Task: estimate the r2SCAN+D3 result for monoclinic Sr2CdBr2Cl4 (C2, #5).
Answer: theoretical density 3.68 g cm⁻³ and energy above the convex hull of competing phases 107 meV per atom

Q: What does r2SCAN+rVV10 give for cubic Cs2Sn2S3 (I2_13, #199)?
A: The heat of formation is -0.92 eV atom⁻¹.

Q: What does DFT-r2SCAN give for Tl2Zr(BO3)2 (R-3m) (remark: or more)?
A: The effective hole mass mh* along the direction of largest mass is 50 mₑ.

Task: estimate the DFT-r2SCAN result for orthorhombic Na2Ni3S4 (Fmmm, #69).
Answer: heat of formation -0.74 eV atom⁻¹

Q: What does DFT-r2SCAN give for orthorhombic NbOsB3 (Cmcm, #63)?
A: The calculated electronic band gap is 0.00 eV.

Task: estimate the r2SCANh result for tetragonal Li2AlBS4 (I-4, #82).
Answer: calculated electronic band gap 4.08 eV

Task: estimate the DFT-r2SCAN result for tetragonal RaC4O4 (I4_1/a, #88).
Answer: mean atomic volume 14.2 Å³ per atom

Q: What does r2SCANh give for orthorhombic ScTeCl (Pmmn, #59)?
A: The calculated direct gap Eg^dir is 1.52 eV and the theoretical density is 3.85 g cm⁻³.

Q: What does r2SCAN+rVV10 give for tetragonal CaRuSn (P4/nmm, #129)?
A: The magnetic moment per atom is 0.00 μB per atom.

Q: What does r2SCAN+rVV10 give for monoclinic Bi2InSe4Cl (C2/m, #12)?
A: The mean atomic volume is 26.1 Å³ per atom.

Task: estimate the DFT-r2SCAN result for orthorhombic MnRhGe (Pnma, #62).
Answer: maximum local moment m_max 3.89 μ_B, Js 1.02 T, magnitude of the spin polarization at the Fermi level 3 % and ferromagnetic stabilization energy relative to the lowest competing magnetic order 26 meV per magnetic atom

Task: estimate the DFT-HSE06 result for monoclinic TlLaSiS4 (P2_1, #4).
Answer: calculated electronic band gap 3.56 eV

Q: What does r2SCAN+rVV10 give for tetragonal BaAl2S4 (I422, #97)?
A: The dn_avg/dP is 19.73 10⁻³ per GPa, the max. stress optical coefficient (SOC) is 14.3 per TPa and the max. AOFM for longitudinal acoustic waves is 16.3 10⁻¹⁵ s³/kg.

Q: What does r2SCAN+rVV10 give for RaPt2P (P4/nmm)?
A: The theoretical density is 11.45 g cm⁻³, the energy above the convex hull of competing phases is 70 meV per atom, the cohesive energy is 5.26 eV atom⁻¹ and the density of states at the Fermi energy is 0.36 per eV per atom.

Q: What does DFT-PBEsol give for hexagonal Sr2Hg2I (P6_3/mmc, #194)?
A: The magnetic moment per atom is 0.00 μB per atom.

Q: What does DFT-r2SCAN give for spinel ZnSc2S4?
A: The theoretical density is 3.26 g cm⁻³, the energy above the convex hull of competing phases is 3 meV per atom and the cohesive energy is 4.90 eV atom⁻¹.

Task: estimate the RPBE result for rhombohedral Co2(CN2)3 (R-3c, #167) (compare: elements).
Answer: bandgap computed using the RPBE functional 0.87 eV

Task: estimate the DFT-r2SCAN result for tetragonal BaRuP (P4/nmm, #129).
Answer: α_sol (flat surface) 58 %, −ε′/ε″ (633 nm) 0.00, reflectance (633 nm) 40 % and light transmittance τv of a layer of thickness 10 nm under daylight illumination 45 %

Q: What does a learned potential, harmonic, on a structure that the potential relaxed and DFT didn't give for rhombohedral HoOF (R-3m, #166)?
A: The lowest Γ-point optical phonon frequency from a machine-learned potential (negative if imaginary) is 27 cm^-1, the MLIP highest zone-center phonon frequency without the non-analytical correction is 547 cm^-1, the MLIP-predicted frequency of the softest cell-doubling mode (negative for an unstable mode) is -3 cm^-1 and the highest phonon wavenumber calculated with a machine-learning force field is 590 cm^-1.

Q: What does DFT-r2SCAN give for gamma-TiH (P4_2/mmc, #131)?
A: The magnetic moment per atom is 0.00 μB per atom.

Q: What does DD-r2SCANH with spin-orbit coupling give for wolframite InTaO4 (P2/c)?
A: The calculated electronic band gap is 6.24 eV.

Q: What does DFT-r2SCAN give for NaTl4 (Immm)?
A: The theoretical density is 9.49 g cm⁻³, the energy above the convex hull of competing phases is 21 meV per atom, the cohesive energy is 1.94 eV atom⁻¹ and the density of states at the Fermi energy is 0.45 per eV per atom.

Task: estimate the r2SCAN+rVV10 result for cubic BaPb3Cl8 (Pm-3m, #221).
Answer: magnetic moment per atom 0.00 μB per atom

Task: estimate the rev-vdW-DF2 result for monoclinic IrI3F2 (P2/m, #10) (spin-paired calculation).
Answer: theoretical density 6.71 g cm⁻³ and density of states at the Fermi energy 0.028 per eV per atom